First-principles data

According to r²SCAN+SOC, Ga$_2$In$_2$Ba [I4/mmm, #139] (at 6 GPa) has a density of states within about 0.2 eV of the Fermi energy of 0.192 states/eV per atom.
According to DFT (PBEsol), Ge$_2$Si$_7$C [R3m, #160] has a density of states within about 0.2 eV of the Fermi energy of 0.096 states/eV per atom.
At the r2SCAN meta-GGA level, CoMo$_2$Ti$_3$ [P4/mmm, #123] shows a density of states within about 0.2 eV of the Fermi energy of 1.016 states/eV per atom, a spin polarization ratio near the Fermi energy of 5.51 % and a largest atomic spin magnetic moment of 1.246 μB.
According to DFT (PBEsol), VW$_3$ [P4/mmm, #123] (remark: doubtful) has a density of states within about 0.2 eV of the Fermi energy of 0.394 states/eV per atom.
At the HSE06 hybrid DFT level, PdCaP [P6$_3$/mmc, #194] shows a density of states within about 0.2 eV of the Fermi energy of 0.379 states/eV per atom.
At the HSE06 hybrid DFT level, Co$_3$ZrB [Pm$\bar{3}$m, #221] (remark: doubtful: the average over energy may be far from the value at the Fermi level itself, and can even change the other way) shows a density of states within about 0.2 eV of the Fermi energy of 0.081 states/eV per atom.
According to DFT (PBEsol), Zr$_5$TiC$_3$ [R3, #146] has a density of states within about 0.2 eV of the Fermi energy of 0.719 states/eV per atom, a Voigt–Reuss–Hill shear modulus of 53.70 GPa, a polycrystalline Young's modulus (Hill) of 140.3 GPa, an elastic constant C$_{11}$ of 290.3 GPa, an elastic constant C$_{12}$ of 54.58 GPa and an elastic constant C$_{13}$ of 48.53 GPa.
At the DFT (PBEsol) level, orthorhombic Nb$_2$WTiSi$_4$ [Pmm2, orthorhombic] shows a density of states within about 0.2 eV of the Fermi energy of 0.495 states/eV per atom, a Voigt–Reuss–Hill shear modulus of 53.76 GPa, a polycrystalline Young's modulus (Hill) of 146.6 GPa, a Poisson's ratio (Hill) of 0.364, a longitudinal acoustic velocity (polycrystalline average) of 5.870 km/s and a shear sound speed (polycrystalline) of 2.717 km/s.
At the AM05 level, Cd$_3$BeS$_2$Se$_2$ [R3m, #160] shows a density of states within about 0.2 eV of the Fermi energy of 0.136 states/eV per atom.
According to DFT (PBEsol), Pt$_2$FeNb [P4/mmm, #123] has a density of states within about 0.2 eV of the Fermi energy of 0.561 states/eV per atom, an avg. Fermi velocity v$_F$ of 2.750 10⁵ m/s, a spin polarization ratio near the Fermi energy of -70.23 %, a Voigt–Reuss–Hill shear modulus of 147.2 GPa, a polycrystalline Young's modulus (Hill) of 371.9 GPa and an elastic constant C$_{11}$ of 390.6 GPa.
At the r²SCAN+rVV10 level, Ge$_2$S$_2$SeTe [P3m1, #156] shows a density of states within about 0.2 eV of the Fermi energy of 0.417 states/eV per atom.
According to DFT-LDA, TaIr2Cu [P4/mmm] (on the lattice of TaCo2Cu) has a density of states within about 0.2 eV of the Fermi energy of 0.137 states/eV per atom.